crystal  symmetry  system  theory  remark  result
LuBaHO2  Imma  -  r2SCAN  -  net magnetic moment μ 0.00 μB per atom
Cu2TeSe2  C2  (001) surface  r2SCAN+rVV10  -  surface energy 0.37 J m-2
lithium aluminum telluride (LiAlTe2)  I-42d  -  r2SCAN  -  r2SCAN electronic dielectric constant 5.60
ZrHf2N  Cmmm  He interstitial defect  r2SCAN  in a cell of 12 atoms  E_b of one added He atom -2.76 eV; relaxation volume of one He interstitial 5.2 Å3